First-principles data

[r2SCAN+D3(BJ)-ATM] Lu3Bi2SbO6 [C2/m]: enthalpy of mixing ΔH_mix from the R-3m end members LuBiO₂ and LuSbO₂ = 0.354 meV/atom
[WC] CdCu₂HfS₂Se₂ [Fmm2, orthorhombic] (remark: doubtful: it includes the strain energy of another functional's geometry): enthalpy of formation = -0.65 eV atom⁻¹
[DFT (PBEsol)] CsSe₄TeTl [Cm, monoclinic] (remark: doubtful): harmonic mean of the directional hole effective masses = 0.511 m_e
[SevenNet-l3i5 (machine-learned potential)] intermetallic CoAl₂ [Fm-3m, cubic]: enthalpy of formation = -0.34 eV atom⁻¹
[DFT (PBEsol)] cobalt palladium platinum nitride (CoPdPt₂N) [P4/mmm, tetragonal]: net spin moment = 0.35 μB per atom
[AM05] intermetallic ZrRhAuZn [I-4m2, tetragonal]: enthalpy of formation = -0.57 eV atom⁻¹
[DFT (LDA)] ordered Mg₀.₅Zn₀.₅RuGa [P-3m1, trigonal]: DOS within ~0.2 eV of EF = 0.445 states/eV per atom
[DFT (LDA)] Ge₂In₂Te₅ [P-3m1, trigonal]: lowest zone-center optical phonon frequency (negative if imaginary) = 31.09 cm⁻¹